Formula; Symmetry; Case; Method; Mean outward shift of the defect site's first shell of neighbours [Å]; Largest shift of a host atom [Å]
SnSSe; No. 156; neutral selenium vacancy (V_Se) (site 2 of 3), 36-atom supercell; PBE+D3(BJ); 0.005; 0.643
InP; -; neutral indium vacancy (V_In), 32-atom supercell; DFT-PBE; -0.140; 0.140
InAl3PAs3; Pm; neutral Al vacancy (site 2 of 3), 32-atom cell; DFT-PBEsol; -0.356; 0.916
Zr2W2C3; R3m; neutral C vacancy (site 1 of 3), 28-atom cell; DFT-r2SCAN; 0.014; 0.043
Al7P6As; No. 8; neutral aluminum vacancy (V_Al) (site 3 of 7), 42-atom supercell; DFT-PBEsol; -0.162; 0.213
LiB2C4; No. 65; neutral boron vacancy (V_B), 28-atom supercell; DFT-PBE; 0.113; 0.217
CoSbS; P213; neutral S vacancy, 24-atom cell; DFT-r2SCAN; -0.033; 0.362
B2CSe; No. 160; neutral boron vacancy (V_B) (3-fold site), 28-atom supercell; DFT-PBE; 0.365; 0.367
Ga3Hf5; No. 193; neutral hafnium vacancy (V_Hf) (8-fold site), 32-atom supercell; DFT-PBEsol; -0.085; 0.168
Ru5Si3; No. 55; neutral silicon vacancy (V_Si) (13-fold site), 32-atom supercell; DFT-r2SCAN; -0.030; 0.398
Ru6MoNb; No. 123; neutral molybdenum vacancy (V_Mo), 32-atom simulation cell, +2% equibiaxial strain parallel to (001); DFT-PBE; -0.030; 0.046
thortveitite-type In2Si2O7; -; neutral silicon vacancy (V_Si), 33-atom supercell; DFT-PBE; 0.091; 0.459
AlGaSb2; No. 160; neutral antimony vacancy (V_Sb) (next to 1 Al and 3 Ga), 28-atom supercell; DFT-PBEsol; -0.319; 0.824
ZrHfSe4; No. 119; neutral hafnium vacancy (V_Hf), 30-atom supercell; DFT-PBEsol; 0.006; 0.189
BNbO4; I41/amd; neutral B vacancy, 36-atom cell; DFT-PBEsol; 0.071; 0.072
Ru4GeSi3; No. 146; neutral ruthenium vacancy (V_Ru) (next to 2 Ge, 6 Ru and 5 Si), 32-atom supercell; DFT-PBEsol; -0.066; 0.217